[DFT-PBEsol] BaPtC3 (space group P6/mmm): resistivity at 300 K of a square wire 8 nm wide, with spin-orbit coupling = 18.9 μΩ cm
[DFT-PBEsol] LiPtH2 (space group R-3m, no. 166): resistivity at 300 K of a square wire 8 nm wide, with spin-orbit coupling = 9.7 μΩ cm